DFT results

[r2SCAN] rhombohedral Ti₃MnMg₂O₈ (R3̄m, No. 166) (remark: the magnetic order is undecided): largest atomic moment = 3.90 μB, magnetisation = 0.23 T, size of the spin polarisation at Fermi level = 100 %, lead of parallel spins over the best other order = -20 meV per magnetic atom
[r2SCAN] UNpTi (P-6m2): largest atomic moment = 2.04 μB, magnetisation = 0.00 T, size of the spin polarisation at Fermi level = 0.00 %
[r2SCAN+U] triclinic Ni₆CaK₅O₁₂ (P1, No. 1) (remark: the magnetic order is undecided): largest atomic moment = 1.57 μB, magnetisation = 0.03 T, lead of parallel spins over the best other order = -19 meV per magnetic atom
[r2SCAN+U] triclinic Ta₆Ti₃O₁₄ (P1̄, No. 2) (remark: the magnetic order is undecided): largest atomic moment = 0.72 μB, magnetisation = 0.04 T, size of the spin polarisation at Fermi level = 0.00 %, lead of parallel spins over the best other order = -3 meV per magnetic atom
[r2SCAN+U] orthorhombic ReWO₄ (P2₁2₁2, No. 18): largest atomic moment = 0.57 μB, magnetisation = 0.00 T, lead of parallel spins over the best other order = -49 meV per magnetic atom
[r2SCAN+rVV10] CrTeSe (P3m1): largest atomic moment = 2.75 μB, magnetisation = 0.41 T, size of the spin polarisation at Fermi level = 37 %, lead of parallel spins over the best other order = 11 meV per magnetic atom
[r2SCAN] rhombohedral FeMg₄S₅ (R3̄m, No. 166): largest atomic moment = 3.46 μB, magnetisation = 0.00 T, lead of parallel spins over the best other order = -2 meV per magnetic atom
[r2SCAN] VS2 (I4/m): largest atomic moment = 1.07 μB, magnetisation = 0.19 T, size of the spin polarisation at Fermi level = 98 %
[r2SCAN+U] orthorhombic PtMnO₄ (Pnc2, No. 30): largest atomic moment = 2.60 μB, magnetisation = 0.00 T, lead of parallel spins over the best other order = -8.7 meV per magnetic atom
[r2SCAN] rhombohedral Fe₈MnZr₃ (R3m, No. 160): largest atomic moment = 3.71 μB, magnetisation = 1.28 T, size of the spin polarisation at Fermi level = 11 %, lead of parallel spins over the best other order = 78 meV per magnetic atom
[r2SCAN+U] Mg2Ni4SiO8 (I4/mmm): largest atomic moment = 1.66 μB, magnetisation = 0.00 T, lead of parallel spins over the best other order = -106 meV per magnetic atom
[r2SCAN+U] maricite sodium iron phosphate: largest atomic moment = 3.41 μB, magnetisation = 0.00 T, lead of parallel spins over the best other order = -3 meV per magnetic atom
[r2SCAN] monoclinic Sn₂Bi₅O₁₂ (C2/m, No. 12) (remark: the magnetic order is undecided): largest atomic moment = 0.15 μB, magnetisation = 0.04 T, size of the spin polarisation at Fermi level = 6 %, lead of parallel spins over the best other order = 2 meV per magnetic atom
[r2SCAN] rhombohedral NiCo (R3̄m, No. 166): largest atomic moment = 1.97 μB, magnetisation = 1.40 T, size of the spin polarisation at Fermi level = 73 %, lead of parallel spins over the best other order = 94 meV per magnetic atom [observed: Co0.5Ni0.5 (alloy, Fm-3m): saturation moment per atom 1.14 μB; NiCo (Fm-3m): ordered moment 1.8 μB (for Co, neutron diffraction)]
[r2SCAN] orthorhombic Cr₄SiB₄ (Immm, No. 71): largest atomic moment = 0.69 μB, magnetisation = 0.00 T, size of the spin polarisation at Fermi level = 0.00 %, lead of parallel spins over the best other order = -9 meV per magnetic atom
[r2SCAN] rhombohedral Fe₄VTiGe₂ (R3̄m, No. 166): largest atomic moment = 1.79 μB, magnetisation = 0.00 T, size of the spin polarisation at Fermi level = 0.00 %, lead of parallel spins over the best other order = -73 meV per magnetic atom
[r2SCAN+U] monoclinic Cr₃LaO₆ (C2/m, No. 12): largest atomic moment = 2.43 μB, magnetisation = 0.00 T, lead of parallel spins over the best other order = -41 meV per magnetic atom
[r2SCAN+rVV10] Sr15LaBi12Br4 (I4/mmm) (remark: the magnetic order is undecided): largest atomic moment = 0.18 μB, magnetisation = 0.00 T, size of the spin polarisation at Fermi level = 0.00 %, lead of parallel spins over the best other order = -6 meV per magnetic atom
[r2SCAN] tetragonal Mn₄La₂BaAs₄O₂ (I4/mmm, No. 139): largest atomic moment = 3.92 μB, magnetisation = 0.00 T, lead of parallel spins over the best other order = -469 meV per magnetic atom
[r2SCAN+U] triclinic CrNiO₃ (P1̄, No. 2) (remark: the magnetic order is undecided): largest atomic moment = 1.69 μB, magnetisation = 0.00 T
[PBEsol] monoclinic Mn₂YH (C2/m, No. 12): largest atomic moment = 2.43 μB, magnetisation = 0.31 T, size of the spin polarisation at Fermi level = 13 %
[r2SCAN+U] Ca3LaTaV2WO12 (P21): largest atomic moment = 2.02 μB, magnetisation = 0.00 T, lead of parallel spins over the best other order = -17 meV per magnetic atom
[r2SCAN+U] cubic Fe₅O₈ (P4₃32, No. 212): largest atomic moment = 3.76 μB, magnetisation = 0.32 T, size of the spin polarisation at Fermi level = 100 %, lead of parallel spins over the best other order = -250 meV per magnetic atom
[r2SCAN] orthorhombic FeMnSi₄ (Cmce, No. 64): largest atomic moment = 1.46 μB, lead of parallel spins over the best other order = -24 meV per magnetic atom